Compound  Symmetry  Case  Theory  Remark  Result
iron nickel boride FeNiB2  Amm2, no. 38  -  PET-OMat-S (machine-learned potential)  -  volume per atom 7.9 Å³/atom
InGa4As4Sb  R3m  (11-20) surface, 4.1 Å film  DFT (PBEsol)  -  calculated minimum vertical band gap 1.578 eV
ZrO2  P42/nmc  (100) surface, 9.0 Å film  RPBE  -  valence band maximum below the vacuum level 5.11 eV
α-cristobalite GeO2  P41212  (001) surface, 9.1 Å film  DFT (PBE)  -  γ_surf 1.36 J/m^2
rutile MoO2  P42/mnm, no. 136  point defect Va_Mo⁰, 24-atom cell  DFT (PBE)  -  average DOS within approximately ±0.4 eV of the Fermi level 0.491 states/eV per atom; electron spin polarization in an energy window around EF 24.35 %; net magnetic moment of the simulation cell (spin only) 7.731 μ_B; largest local spin magnetic moment μ_spin 1.617 μ_B
PtS2  P-3m1  sheet, 2 layers  optB88-vdW  -  valence band maximum below the vacuum level 5.70 eV
Al5P3As2  R3m  (11-20) surface, 7.9 Å film  PBE+D3(BJ)  -  valence band maximum below the vacuum level 5.57 eV
beta-PtI2  P21/c  (010) surface, 12.8 Å film  DFT (PBE)  -  calculated E_gap 0.47 eV
B1 LiCl  -  point defect Zn_Li, 1 in 27  DFT (PBE)  -  net magnetic moment of the simulation cell (spin only) 1 μ_B; largest local spin magnetic moment μ_spin 0.863 μ_B
AlB2-type HfB2  P6/mmm, no. 191  -  SCAN  -  average DOS within approximately ±0.4 eV of the Fermi level 0.080 states/eV per atom
HfTiCN  R3m, no. 160  point defect Pb_Hf, 1 in 7  TPSS  doubtful: it includes the strain energy of another functional's geometry  substitutional energy 8.13 eV
intermetallic CoCu2  I4/mmm, no. 139  (001) face, 16.5 Å film  DFT (PBE)  -  average DOS within approximately ±0.2 eV of the Fermi level 0.831 states/eV per atom; electron spin polarization in an energy window around EF -60.78 %; largest local spin magnetic moment μ_spin 1.661 μ_B
ordered In0.8Ga0.2Sb0.4As0.6  Cm, no. 8  -  HSE03  doubtful: it includes the strain energy of another functional's geometry  mixing energy relative to In4GaSb5 and In4GaAs5 in the Imm2 structure 10.98 meV atom⁻¹
InTe-II  -  (001) face, 15.7 Å film  DFT (PBE)  -  workfunction 4.46 eV
intermetallic NiZnAl4  I422, no. 97  (100) face, 6.0 Å film  r2SCAN meta-GGA  -  workfunction 4.43 eV
WMoS4  Cm  sheet, 2 layers  r2SCAN+D3(BJ)  -  hole conductivity effective mass (directional harmonic mean) 0.989 m_e
stannite Cu2CdGeSe4  I-42m  neutral Ge-on-Cd antisite, 32-atom cell, from the pure elements  DFT (PBE)  -  formation energy E_f 1.39 eV
GeTiO3  R-3, no. 148  -  rev-vdW-DF2  -  lattice parameter along the a axis 5.011 Å; lattice parameter c 19.50 Å; density ρ 3.958 g/cm3; mean nearest-neighbour (NN) spacing 1.929 Å; average nearest-neighbor distance around Ge (CN = 3) 1.975 Å
TiSi4C5  R3m, no. 160  -  DFT-LDA  -  calculated widest gap in the density of states around EF 0.920 eV; calculated energy gap between occupied and unoccupied states 0.920 eV
ordered WS0.5SeTe0.5  P3m1, no. 156  point defect P_Se (site 2 of 2), 25% P  r2SCAN+D3(BJ)  -  calculated energy gap between occupied and unoccupied states 0.000 eV
CSi3  P3m1  (11-20) surface, 10.1 Å film  DFT (PBEsol)  -  workfunction 4.64 eV
ruthenium nickel silicide Ru2NiSi6  Immm, no. 71  -  SevenNet-l3i5 (machine-learned potential)  doubtful: it relaxed to a cell whose proportions differ from the given one's by over 8%  volume per atom 14.3 Å³/atom
calcium lead titanium oxide CaPbTi2O6  Pmm2, no. 25  -  SCAN  -  volume per atom 12.8 Å³/atom
NbWS4  Cm  -  rev-vdW-DF2  -  lattice parameter along the a axis 12.18 Å; length of lattice vector b 3.251 Å; lattice parameter c 5.647 Å; density ρ 6.094 g/cm3; mean nearest-neighbour (NN) spacing 2.427 Å; conventional unit cell angle β 99.02 degrees
ordered Mg0.2Cd0.8S0.2Te0.8  Cm, no. 8  point defect As_Te (site 2 of 4), 1 in 20  r2SCAN meta-GGA  -  lattice parameter along the a axis 14.95 Å; length of lattice vector b 4.500 Å; lattice parameter c 11.05 Å; ⟨dNN⟩ (dopant site, 4-fold coordination) 2.587 Å; volume change per atom -0.960 %
delta-SnAu  -  point defect Al_Sn, 1 in 16  DFT (PBEsol)  doubtful  average DOS within approximately ±0.4 eV of the Fermi level 0.307 states/eV per atom
ordered Al0.25Ga0.75N  Cm, no. 8  -  DFT (PBE)  -  volume per atom 11.5 Å³/atom
ordered Ga0.2Al0.8N  R3m, no. 160  point defect Ga_Al⁰ (site 4 of 4), 40-atom cell, from the pure elements  r2SCAN+rVV10  doubtful: it includes the strain energy of another functional's geometry  formation energy E_f 1.93 eV
intermetallic RuNi  R-3m, no. 166  point defect Va_Ru⁰, 32-atom cell  DFT (PBEsol)  -  average DOS within approximately ±0.4 eV of the Fermi level 1.461 states/eV per atom
ordered Ta0.5Nb0.5C  P-6m2, no. 187  (11-20) face, 3.7 Å film  PBEsol+SOC  -  average DOS within approximately ±0.2 eV of the Fermi level 0.312 states/eV per atom
aluminum hafnium zirconium carbide Al4HfZrC5  R3m, no. 160  point defect Va_Al⁰ (site 1 of 4), 33-atom cell  DFT (PBEsol)  doubtful  average DOS within approximately ±0.4 eV of the Fermi level 0.289 states/eV per atom
aluminum niobium oxide AlNbO4  P21, no. 4  (100) face, 14.6 Å film  DFT (PBEsol)  -  mean nearest-neighbour (NN) spacing 1.877 Å; z_max − z_min of the slab's atomic positions 14.11 Å; separation of the closest pair of atoms 1.788 Å